r2SCAN+rVV10 run on oxovanadium(V) phosphate (VO(PO4)) in P4/n, No. 85 finished: D_calc = 3.51 g cm⁻³, formation energy ΔEcp relative to the most competing phases = -80 meV/atom, cohesive energy = 5.72 eV per atom